Computed values

When a surface Ir atom (bonded to 9 Ir, and to Cl of the adsorbate; 1.2 Å below the adsorbate-free surface's top heavy atom) beside intact adsorbed AlMeCl2 on Ir(111), with a quarter layer of O in fcc hollows (2×2) (coverage 0.98 per nm²) is calculated with r2SCAN on r2SCAN+rVV10 geometries (remark: at best metastable, as a reacted form is lower), the ground-state QTAIM charge of Ir is 0.08 e and the Bader charge on core-ionised Ir, counting the hole's positive charge is -0.08 e.